Simulation summary

MS2 gives Al3Ga3P4As2 (space group Cm, monoclinic) (2 + 2 superlattice) a directionally averaged hole effective mass (harmonic mean) of 0.291 mₑ.
SCAN predicts that PbSnF2I2 (space group P4mm) (remark: doubtful) has a directionally averaged hole effective mass (harmonic mean) of 0.929 mₑ.